{"compound": "amorphous HfO2 with 6.7 OH per 100 Å² of surface", "system": "HfCl4 adsorbed on a full inhibitor layer of 1,3-dimethylimidazol-2-ylidene (bound by IMe + H* → C5H9N2*; 0.8 per nm²), at a gas pressure of 10 Pa, in a 1.19 nm² simulation cell", "method": "transition-state theory on ωB97M-V//r2SCAN+rVV10", "remark": "not checked against measurements; one patch of a glass that a learned potential made; with estimated vibrations", "log10(θ) at adsorption-desorption equilibrium for the intact molecule, 250 °C, reactions ignored": 0.0}